crystal & symmetry & case & lab value & theory & calculated smallest direct gap [eV] \\
\hline
β-Ga$_2$O$_3$ & C2/m & +1.2% biaxial strain in the (100) plane & unstrained Ga2O3 (β, C2/m): smallest direct gap 4.9 eV (ARPES) & B3PW91 & 4.364 \\
Mg2OS & Cm & - & - & evGW0@r2SCAN & 4.458 \\
rhombohedral InSe & - & +1.5% uniaxial strain along [1-100] & unstrained InSe (rhombohedral, R3m): smallest direct gap 1.35 eV & HSE06+D3(BJ) & 1.036 \\
rhombohedral Ti$_2$PtNiGe$_2$ & R3m & -2% uniaxial strain along [0001] & - & HSE06 & 1.703 \\
monoclinic Zn$_3$PI$_3$ & Pm & -3.6% uniaxial strain along [100], other dimensions held & - & HSE03 & 2.845 \\
tetragonal Al$_5$P$_4$Sb & I$\bar{4}$ & -4.5% biaxial strain in the (001) plane, other dimensions held & - & B1WC & 2.039 \\
SiC & P-6m2 & +0.5% uniaxial strain along [11-20] & unstrained SiC (3C, F-43m): smallest direct gap 6.0 eV (298 K) & rev-vdW-DF2 & 1.806 \\
Li2MgCl2Br2 & Cmmm & - & - & PBE0 & 7.002 \\